First-principles data

compound  symmetry  functional  calculated onset above band gap [eV]  onset of direct absorption at 10 per μm [eV]  direct absorption at 589 nm [per μm]  efficiency of an ideal solar cell 0.5 μm thick by direct absorption [%]
Na2Mn2VSe4  C2/m  r2SCAN shifted to the HSE06 gap  0.09  3.19  0.00  8.9
CdNiGa4O8  R3m  r2SCAN+U shifted to the HSE06 gap  0.67  4.80  0.00  2.9